Pt7Cu2 [P-31m], (0001) surface by r2SCAN meta-GGA => work function 5.6 eV
monoclinic LaReO4(CO3) [P2_1/c] by r2SCAN+rVV10 => shear modulus 18 GPa, Young's modulus 46 GPa